DFT results

Within ωB97M-V//ωB97X-D3(BJ), gaseous nOctSH (name: 1-octanethiol) is found to have a vertical IE of 9.08 eV and an adiabatic ionization energy of 8.68 eV.

gaseous Ru(acac) (name: (acetylacetonato)ruthenium) was studied in CCSD(T)//ωB97X-D3(BJ) (remark: not checked against measurements; a ground state's spin is unsure), where its vertical IE equals 6.59 eV, its adiabatic ionization energy equals 6.52 eV, its EA (vertical) equals 0.49 eV and its EA_adiab equals 0.81 eV.

Within B2GP-PLYP-D3(BJ)//ωB97X-D3(BJ), gaseous ZnCl(OtBu) (name: (tert-butoxo)chlorozinc) (remark: not checked against measurements) is found to have a vertical IE of 9.81 eV, an adiabatic ionization energy of 9.33 eV, an EA_adiab of 0.73 eV and a vertical detachment energy of the anion of 2.08 eV.

Within CCSD(T)//ωB97X-D3(BJ), gaseous SiCl2I (name: dichloroiodosilyl radical) (remark: not checked against measurements) is found to have a vertical IE of 8.60 eV, an EA (vertical) of 2.08 eV, an EA_adiab of 3.06 eV and a vertical detachment energy of the anion of 3.72 eV.

gaseous InMe2(NMe2) (name: (dimethylamido)dimethylindium) was studied in ωB97M-V//ωB97X-D3(BJ) (remark: not checked against measurements), where its vertical IE equals 7.46 eV, its adiabatic ionization energy equals 6.95 eV, its EA_adiab equals 0.29 eV and its vertical detachment energy of the anion equals 1.08 eV.

gaseous Ga(NCO)2 (name: bis(isocyanato)gallium) was studied in B2GP-PLYP-D3(BJ)//ωB97X-D3(BJ) (remark: not checked against measurements), where its vertical IE equals 9.02 eV, its adiabatic ionization energy equals 7.99 eV, its EA (vertical) equals 2.45 eV, its EA_adiab equals 3.17 eV and its vertical detachment energy of the anion equals 3.84 eV.

gaseous AlH2(tBu) (name: (tert-butyl)dihydridoaluminium) was studied in B2GP-PLYP-D3(BJ)//ωB97X-D3(BJ), where its vertical IE equals 8.96 eV and its adiabatic ionization energy equals 8.05 eV.

Within ωB97M-V//ωB97X-D3(BJ), gaseous SiMe(vinyl) (name: methyl(vinyl)silicon) (remark: not checked against measurements) is found to have a vertical IE of 8.17 eV, an adiabatic ionization energy of 7.72 eV, an EA (vertical) of 0.43 eV, an EA_adiab of 0.63 eV and a vertical detachment energy of the anion of 0.75 eV.

gaseous GaH(OH2) (name: aquahydridogallium) was studied in PBE0-D3(BJ)//ωB97X-D3(BJ) (remark: not checked against measurements), where its vertical IE equals 7.59 eV, its adiabatic ionization energy equals 7.27 eV, its AEA to a weakly bound anionic complex of fragments equals 0.40 eV and its negative-ion vertical detachment energy (ion made up of loosely held fragments) equals 0.63 eV.

gaseous AuMe2 (name: dimethylgold) was studied in B2GP-PLYP-D3(BJ)//ωB97X-D3(BJ) (remark: not checked against measurements), where its vertical IE equals 8.25 eV, its adiabatic ionization energy equals 7.32 eV, its EA (vertical) equals 1.68 eV, its EA_adiab equals 2.65 eV and its vertical detachment energy of the anion equals 3.25 eV.

Within ωB97M-V//ωB97X-D3(BJ), gaseous Hf(OMe)2 (name: dimethoxohafnium) (remark: not checked against measurements) is found to have a vertical IE of 6.79 eV, an adiabatic ionization energy of 6.32 eV, an EA_adiab of 0.10 eV and a vertical detachment energy of the anion of 0.27 eV.

Within r2SCAN-D4//ωB97X-D3(BJ), gaseous AlH2(OH) (name: dihydrido(hydroxo)aluminium) (remark: not checked against measurements) is found to have a vertical IE of 10.67 eV and an adiabatic ionization energy of 10.20 eV.

Within ωB97M-V//ωB97X-D3(BJ), gaseous Mn(CO)4 (name: tetracarbonylmanganese) (remark: not checked against measurements; far from the other functionals; a ground state's spin is unsure) is found to have a vertical IE of 7.14 eV.

gaseous Nb(NH2)2 (name: diamidoniobium) was studied in PBE0-D3(BJ)//ωB97X-D3(BJ) (remark: not checked against measurements), where its vertical IE equals 6.79 eV, its adiabatic ionization energy equals 6.33 eV, its EA (vertical) equals 0.20 eV, its EA_adiab equals 0.27 eV and its vertical detachment energy of the anion equals 0.28 eV.

Within PBE0-D3(BJ)//ωB97X-D3(BJ), gaseous PbI4 (name: lead tetraiodide) (remark: not checked against measurements) is found to have a vertical IE of 9.22 eV, an adiabatic ionization energy of 8.90 eV and an EA_adiab of 3.68 eV.

Within B2GP-PLYP-D3(BJ)//ωB97X-D3(BJ), gaseous CoBr3 (name: cobalt tribromide) (remark: not checked against measurements) is found to have a vertical IE of 10.04 eV, an AIE (cation rearranges) of 9.81 eV and an EA_adiab of 4.43 eV.

gaseous HfCl4(NH3) (name: amminetetrachlorohafnium) was studied in ωB97M-V//ωB97X-D3(BJ) (remark: not checked against measurements), where its vertical IE equals 11.11 eV, its adiabatic ionization energy equals 10.04 eV, its EA (vertical) equals 0.29 eV, its EA_adiab equals 0.79 eV and its vertical detachment energy of the anion equals 1.65 eV.

gaseous Hf(NMe2)3(OiPr) (name: tris(dimethylamido)(isopropoxo)hafnium) was studied in B2GP-PLYP-D3(BJ)//ωB97X-D3(BJ) (remark: not checked against measurements), where its vertical IE equals 7.65 eV and its adiabatic ionization energy equals 6.92 eV.

Within r2SCAN-D4//ωB97X-D3(BJ), gaseous BMe2(OAc) (name: (acetato)dimethylborane) (remark: not checked against measurements) is found to have a vertical IE of 10.25 eV and an adiabatic ionization energy of 9.17 eV.

gaseous BH2F (name: fluoroborane) was studied in r2SCAN-D4//ωB97X-D3(BJ) (remark: this method's mean absolute error is over its lab check's limit), where its vertical IE equals 12.24 eV.

Within CCSD(T)//ωB97X-D3(BJ), gaseous Te(SiH3)Cl (name: chloro(silyl)tellurium) (remark: not checked against measurements) is found to have a vertical IE of 8.67 eV, an adiabatic ionization energy of 8.48 eV, an EA (vertical) of 0.77 eV, an EA_adiab of 1.84 eV and a vertical detachment energy of the anion of 2.88 eV.

Within ωB97M-V//ωB97X-D3(BJ), gaseous Bi(OtBu)3 (name: tris(tert-butoxo)bismuth) (remark: not checked against measurements) is found to have a vertical IE of 8.82 eV, an adiabatic ionization energy of 8.27 eV, an EA_adiab of 0.85 eV and a vertical detachment energy of the anion of 2.41 eV.

gaseous TiCl3I (name: trichloroiodotitanium) was studied in CCSD(T)//ωB97X-D3(BJ), where its vertical IE equals 10.09 eV.

Within PBE0-D3(BJ)//ωB97X-D3(BJ), gaseous Ru(PF3)4 (name: tetrakis(trifluorophosphine)ruthenium) (remark: not checked against measurements) is found to have a vertical IE of 8.46 eV, an adiabatic ionization energy of 7.43 eV, an EA (vertical) of 1.87 eV, an EA_adiab of 2.92 eV and a vertical detachment energy of the anion of 3.92 eV.